Calculated properties

crystal, space group, system, theory, remark, result
A15 Cr3Rh, Pm-3n, +1% biaxial strain in the (001) plane, SevenNet-l3i5 (machine-learned potential), -, average volume per atom 12.6 Å^3/atom
Ni5CuAl4, P4/mmm, -, PBEsol+SOC, doubtful, mean density of states in a window of roughly ±0.2 eV centred on EF 0.487 states/eV per atom
SrPbTe2, P4/mmm, -, PET-OMAD-S (machine-learned potential), -, average volume per atom 34.9 Å^3/atom
Fe2Si, P-3m1, -1% biaxial strain in the (0001) plane, PBEsol, -, strain perpendicular to the (0001) plane 0.663 %